{"formula": "amorphous mixed oxide of indium, gallium and zinc in the atomic proportions 2:1:2", "case": "O atom (neighbours Ga at 1.80 Å (which has 5 O), Zn at 1.94 Å (4 O), In at 2.08 Å (6 O)), quenched sample no. 2, free of defects, convolved with a 1 eV broadening function, energies calibrated on the observed peak of ZnO", "xc": "LAK with a full core hole on r2SCAN geometries", "remark": "not checked against measurements; a learned potential made the glass", "σ_peak (O K-edge absorption, 1st of 2 peaks) [Mb]": 1.16, "O K-edge XAS peak cross-section (peak 2 of 2) [Mb]": 0.86}
{"formula": "amorphous In-Ga-Zn oxide (In:Ga:Zn = 3:1:1)", "case": "O atom (neighbours Ga at 1.83 Å (which has 4 O), Zn at 1.86 Å (4 O), In at 2.04 Å (5 O); 3.11 Å from the defect) at an O vacancy (charge 0; the missing O was bonded to 1 In and 3 Zn; nearest metals In at 1.2 Å, Zn at 2.0 Å, Zn at 2.4 Å, Zn at 2.8 Å and Zn at 3.3 Å), 1 eV broadening, energy scale calibrated to ZnO's measured peak", "xc": "LAK with a full core hole on r2SCAN geometries", "remark": "not checked against measurements; a learned potential made the glass", "O K-edge XANES peak cross-section (only peak) [Mb]": 1.28}
{"formula": "indium gallium oxide (amorphous, 1 In per 1 Ga)", "case": "O atom (neighbours In at 2.08 Å (which has 5 O), In at 2.14 Å (6 O), In at 2.18 Å (6 O)), quenched sample no. 1, free of defects, convolved with a 1 eV broadening function, energies calibrated on the observed peak of ZnO", "xc": "LAK with a full core hole on r2SCAN geometries", "remark": "not checked against measurements; a learned potential made the glass", "σ_peak (O K-edge absorption, 1st of 3 peaks) [Mb]": 0.75, "O K-edge XAS peak cross-section (peak 2 of 3) [Mb]": 0.71, "O K-edge absorption cross section at the 3rd of 3 peaks [Mb]": 0.83}
{"formula": "amorphous In-Ga-Zn oxide (In:Ga:Zn = 2:1:1)", "case": "O atom (neighbours Ga at 1.82 Å (which has 4 O), Zn at 1.88 Å (4 O), Zn at 2.01 Å (4 O), Ga at 2.22 Å (5 O); 3.53 Å from the defect) at an O vacancy (charge +2; the missing O was bonded to 2 In and 2 Zn; nearest metals Zn at 1.8 Å, Zn at 2.1 Å, In at 2.3 Å, In at 2.7 Å and Ga at 3.3 Å), 1 eV broadening, energy scale calibrated to ZnO's measured peak", "xc": "r2SCAN with a full core hole", "remark": "not checked against measurements; a learned potential made the glass; includes a lasting rearrangement of the glass", "σ_peak (O K-edge absorption, 1st of 3 peaks) [Mb]": 1.03, "O K-edge XAS peak cross-section (peak 2 of 3) [Mb]": 0.98, "O K-edge absorption cross section at the 3rd of 3 peaks [Mb]": 0.40}
{"formula": "amorphous In-Ga-Zn oxide (In:Ga:Zn = 4:2:3)", "case": "O atom (neighbours Zn at 2.02 Å (which has 4 O), In at 2.04 Å (5 O), Zn at 2.11 Å (5 O), In at 2.12 Å (6 O)), defect-free, quenched sample 1, 1 eV broadening, energy scale calibrated to ZnO's measured peak", "xc": "r2SCAN with a full core hole", "remark": "not checked against measurements; a learned potential made the glass", "σ_peak (O K-edge absorption, 1st of 5 peaks) [Mb]": 0.74, "O K-edge XAS peak cross-section (peak 2 of 5) [Mb]": 0.63, "O K-edge absorption cross section at the 3rd of 5 peaks [Mb]": 0.93, "σ_abs at the 4th of 5 O K-edge maxima [Mb]": 0.86, "σ_abs at the 5th of 5 O K-edge maxima [Mb]": 0.35}
{"formula": "indium gallium oxide (amorphous, 3 In per 1 Ga)", "case": "O atom (neighbours Ga at 1.84 Å (which has 4 O), In at 2.11 Å (5 O), In at 2.21 Å (6 O); 2.57 Å from the defect) at an O vacancy (charge 0; the missing O was bonded to 2 In and 2 Ga; nearest metals Ga at 1.8 Å, In at 1.9 Å, Ga at 2.2 Å, In at 2.7 Å and Ga at 3.3 Å), spectral broadening 1 eV, measured ZnO peak used as the energy calibration standard", "xc": "LAK with a full core hole on r2SCAN geometries", "remark": "not checked against measurements; a learned potential made the glass; it may ionize in a larger cell", "σ_peak (O K-edge absorption, 1st of 3 peaks) [Mb]": 1.20, "O K-edge XAS peak cross-section (peak 2 of 3) [Mb]": 0.70, "O K-edge absorption cross section at the 3rd of 3 peaks [Mb]": 0.47}
{"formula": "amorphous mixed oxide of indium, gallium and zinc in the atomic proportions 1:1:2", "case": "O atom (neighbours Zn at 1.94 Å (which has 4 O), Zn at 1.97 Å (4 O), In at 2.17 Å (6 O)), quenched sample no. 1, free of defects, convolved with a 1 eV broadening function, energies calibrated on the observed peak of ZnO", "xc": "r2SCAN with a full core hole", "remark": "not checked against measurements; a learned potential made the glass", "σ_peak (O K-edge absorption, 1st of 3 peaks) [Mb]": 0.94, "O K-edge XAS peak cross-section (peak 2 of 3) [Mb]": 0.74, "O K-edge absorption cross section at the 3rd of 3 peaks [Mb]": 0.43}
{"formula": "amorphous InGaZnO4 of low density (5.24 g/cm³)", "case": "O atom (neighbours Zn at 1.84 Å (which has 4 O), In at 2.09 Å (5 O), In at 2.14 Å (5 O); 2.79 Å from the defect) at an O vacancy (charge +2; the missing O was bonded to 1 Ga and 3 Zn; nearest metals Zn at 1.8 Å, Ga at 2.0 Å, Zn at 2.8 Å, Zn at 2.8 Å and In at 3.5 Å), 1 eV broadening, energy scale calibrated to ZnO's measured peak", "xc": "r2SCAN with a full core hole", "remark": "not checked against measurements; a learned potential made the glass; includes a lasting rearrangement of the glass", "σ_peak (O K-edge absorption, 1st of 3 peaks) [Mb]": 1.15, "O K-edge XAS peak cross-section (peak 2 of 3) [Mb]": 0.64, "O K-edge absorption cross section at the 3rd of 3 peaks [Mb]": 0.58}
{"formula": "indium zinc oxide (amorphous, 1 In per 1 Zn)", "case": "O atom (of a hydroxyl; neighbours In at 2.19 Å (which has 5 O), In at 2.48 Å (6 O), In at 2.56 Å (6 O); H at 0.969 Å; 0.97 Å from the defect) at interstitial H (charge +1; as a hydroxyl; nearest metals Zn at 2.3 Å, Zn at 2.5 Å, In at 2.6 Å, Zn at 2.9 Å and In at 2.9 Å), spectral broadening 1 eV, measured ZnO peak used as the energy calibration standard", "xc": "r2SCAN with half a core hole", "remark": "not checked against measurements; a learned potential made the glass", "σ_peak (O K-edge absorption, 1st of 3 peaks) [Mb]": 1.30, "O K-edge XAS peak cross-section (peak 2 of 3) [Mb]": 1.02, "O K-edge absorption cross section at the 3rd of 3 peaks [Mb]": 0.56}
{"formula": "amorphous In-Ga-Zn oxide (In:Ga:Zn = 4:1:1)", "case": "O atom (neighbours Ga at 1.94 Å (which has 6 O), In at 2.16 Å (6 O), In at 2.26 Å (6 O), In at 2.55 Å (6 O)), defect-free, quenched sample 4, 1 eV broadening, energy scale calibrated to ZnO's measured peak", "xc": "LAK with a full core hole on r2SCAN geometries", "remark": "not checked against measurements; a learned potential made the glass", "σ_peak (O K-edge absorption, 1st of 3 peaks) [Mb]": 0.90, "O K-edge XAS peak cross-section (peak 2 of 3) [Mb]": 0.71, "O K-edge absorption cross section at the 3rd of 3 peaks [Mb]": 0.75}
{"formula": "amorphous mixed oxide of indium, gallium and zinc in the atomic proportions 1:1:4", "case": "O atom (neighbours Ga at 1.82 Å (which has 4 O), Zn at 1.92 Å (4 O), In at 2.19 Å (6 O)), quenched sample no. 2, free of defects, convolved with a 1 eV broadening function, energies calibrated on the observed peak of ZnO", "xc": "LAK with a full core hole on r2SCAN geometries", "remark": "not checked against measurements; a learned potential made the glass", "σ_peak (O K-edge absorption, 1st of 4 peaks) [Mb]": 1.03, "O K-edge XAS peak cross-section (peak 2 of 4) [Mb]": 0.77, "O K-edge absorption cross section at the 3rd of 4 peaks [Mb]": 0.72, "σ_abs at the 4th of 4 O K-edge maxima [Mb]": 0.47}
{"formula": "amorphous mixed oxide of indium, gallium and zinc in the atomic proportions 1:3:6", "case": "O atom (neighbours Ga at 1.84 Å (which has 4 O), Ga at 1.88 Å (4 O), Zn at 1.98 Å (4 O); 3.63 Å from the defect) at an O vacancy (charge 0; the missing O was bonded to 2 Ga and 1 Zn; nearest metals Ga at 1.3 Å, Ga at 1.3 Å, Zn at 3.0 Å, Zn at 3.0 Å and Zn at 3.5 Å), spectral broadening 1 eV, measured ZnO peak used as the energy calibration standard", "xc": "LAK with a full core hole on r2SCAN geometries", "remark": "not checked against measurements; a learned potential made the glass; includes a lasting rearrangement of the glass", "σ_peak (O K-edge absorption, 1st of 3 peaks) [Mb]": 1.13, "O K-edge XAS peak cross-section (peak 2 of 3) [Mb]": 1.05, "O K-edge absorption cross section at the 3rd of 3 peaks [Mb]": 0.46}